crystal & space group & case & theory & formation enthalpy [eV] \\
\hline
orthorhombic BaY$_2$S$_4$ & Pnma, no. 62 & neutral Ba vacancy, Ba-rich & r2SCAN+rVV10 & 7.73 \\
orthorhombic ZrMnSi$_2$ & Immm, no. 71 & neutral Zr vacancy, site 4i at 0 0 0.14, Zr-rich & DFT (r2SCAN) & 4.01 \\
tetragonal Fe$_7$Ir & P4/mmm, no. 123 & neutral Fe vacancy, site 1b at 0 0 0.5, Fe-rich & DFT (r2SCAN) & 1.77 \\
orthorhombic Sc$_2$SiS & Cmcm, no. 63 & neutral Sc vacancy, site 4c at 0 0.32 0.25, Sc-rich & DFT (r2SCAN) & 1.85 \\
orthorhombic CsMnO$_4$ & Pnma, no. 62 & neutral Cs vacancy, Cs-rich & DFT (r2SCAN) & 6.86 \\
trigonal Zn$_2$SeS & P3m1, no. 156 & neutral Se vacancy, Se-rich & DFT (r2SCAN) & 3.60 \\
tetragonal Cu$_2$CdGeTe$_4$ & I$\bar{4}$2m, no. 121 & neutral Cu vacancy, Cu-rich & r2SCAN+rVV10 & 0.12 \\
orthorhombic ZnGa$_2$O$_4$ & Imma, no. 74 & neutral Zn vacancy, Zn-rich & DFT (r2SCAN) & 5.68 \\